Computed values

* bare Co(0001), ordered monolayer of the phosphonic acid C7H9O3P (R-PO(OH)2 → RPO3H* + ½ H2, R = benzyl), 4.76 molecules per nm², 2 per cell: optB88-vdW on rev-vdW-DF2 geometries (remark: not checked against measurements) grafting energy per molecule from the vapour onto the ungrafted surface (favourable when negative) -2.45 eV
* bare Rh(111) substrate, ordered monolayer of the phosphonic acid C6H2F5O3P (R-PO(OH)2 → RPO3H* + ½ H2, R = pentafluorophenyl), 2.68 molecules per nm², 1 per cell: rev-vdW-DF2 (remark: not checked against measurements) grafting energy per molecule from the vapour onto the ungrafted surface (favourable when negative) -1.73 eV, areal reaction energy ΔE/A (uncoated surface and gas as reference, ΔE < 0 favorable) -4.6 eV/nm², work function of the unfunctionalized surface 5.45 eV
* pristine (110) surface of rutile TiO₂, ordered monolayer of the phosphonic acid C11H26NO3P (R-PO(OH)2 → RPO3H* + H*, R = 11-aminoundecyl, H* on a surface anion), 5.23 molecules per nm², 2 per cell: rev-vdW-DF2 (remark: not checked against measurements; sensitive to the slab's thickness; not every molecule is bonded to the surface; protons moved, so the layer isn't quite the equation's product) grafting energy per molecule from the vapour onto the ungrafted surface (favourable when negative) -2.82 eV, areal reaction energy ΔE/A (uncoated surface and gas as reference, ΔE < 0 favorable) -14.7 eV/nm²
* α-quartz SiO2(10-10) with 7.6 vicinal silanols per nm², ordered monolayer of the silanetriol C10H7F17O3Si (O-H* + R-Si(OH)3 → O-Si(OH)2R* + H2O, R = 1H,1H,2H,2H-perfluorodecyl), 2.55 molecules per nm², 2 per cell: optB88-vdW on rev-vdW-DF2 geometries (remark: not checked against measurements; the silanes aren't cross-linked) grafting energy per molecule from the vapour onto the ungrafted surface (favourable when negative) -1.60 eV
* bare ZrN(100), ordered monolayer of the carboxylic acid C5H10O2 (R-COOH → RCOO* + ½ H2, R = butyl), 4.77 molecules per nm², 1 per cell: optB88-vdW on rev-vdW-DF2 geometries (remark: not checked against measurements) grafting energy per molecule from the vapour onto the ungrafted surface (favourable when negative) -3.52 eV
* clean GaN(101̄0) surface, ordered monolayer of the carboxylic acid C11H5F17O2 (R-COOH → RCOO* + H*, R = 1H,1H,2H,2H-perfluorodecyl, H* on a surface anion), 2.43 molecules per nm², 2 per cell: r2SCAN+rVV10 on rev-vdW-DF2 geometries (remark: not checked against measurements) grafting energy per molecule from the vapour onto the ungrafted surface (favourable when negative) -4.57 eV
* pristine (110) surface of rutile SnO₂, ordered monolayer of the phosphonic acid C12H27O3P (R-PO(OH)2 → RPO3H* + H*, R = dodecyl, H* on a surface anion), 3.11 molecules per nm², 2 per cell: rev-vdW-DF2 (remark: not checked against measurements; sensitive to the slab's thickness; a proton has passed between the heads, so the equation gives their average form) grafting energy per molecule from the vapour onto the ungrafted surface (favourable when negative) -4.17 eV, areal reaction energy ΔE/A (uncoated surface and gas as reference, ΔE < 0 favorable) -12.9 eV/nm²
* bare Pt(111), ordered monolayer of the alkyne C10H18 (R-C≡CH → RCC* + ½ H2, R = octyl), 4.28 molecules per nm², 2 per cell: rev-vdW-DF2 (remark: not checked against measurements) grafting energy per molecule from the vapour onto the ungrafted surface (favourable when negative) -1.80 eV, areal reaction energy ΔE/A (uncoated surface and gas as reference, ΔE < 0 favorable) -7.7 eV/nm², work function of the unfunctionalized surface 5.99 eV
* bare Ru(101̄0) substrate, ordered monolayer of the thiol C4H10S (R-SH → RS* + ½ H2, R = butyl), 4.36 molecules per nm², 1 per cell: r2SCAN+rVV10 on rev-vdW-DF2 geometries (remark: not checked against measurements) grafting energy per molecule from the vapour onto the ungrafted surface (favourable when negative) -2.80 eV, work function of the unfunctionalized surface 4.84 eV
* bare Ta(110) substrate, ordered monolayer of the amine C8H19N (R-NH2 → RNH2*, R = octyl), 3.72 molecules per nm², 2 per cell: rev-vdW-DF2 (remark: not checked against measurements) grafting energy per molecule from the vapour onto the ungrafted surface (favourable when negative) -1.63 eV, areal reaction energy ΔE/A (uncoated surface and gas as reference, ΔE < 0 favorable) -6.1 eV/nm², work function of the unfunctionalized surface 4.99 eV
* clean NiAl(110) surface, ordered monolayer of the alkyne C6H10 (R-C≡CH → RCC* + ½ H2, R = butyl), 3.46 molecules per nm², 2 per cell: rev-vdW-DF2 (remark: not checked against measurements) grafting energy per molecule from the vapour onto the ungrafted surface (favourable when negative) -1.45 eV, areal reaction energy ΔE/A (uncoated surface and gas as reference, ΔE < 0 favorable) -5.0 eV/nm², work function of the unfunctionalized surface 4.91 eV
* bare rutile GeO2(110), ordered monolayer of the phosphonic acid C6H7O3P (R-PO(OH)2 → RPO3H* + H*, R = phenyl, H* on a surface anion), 3.74 molecules per nm², 2 per cell: r2SCAN+rVV10 on rev-vdW-DF2 geometries (remark: not checked against measurements; sensitive to the slab's thickness; a proton has passed between the heads, so the equation gives their average form) grafting energy per molecule from the vapour onto the ungrafted surface (favourable when negative) -3.27 eV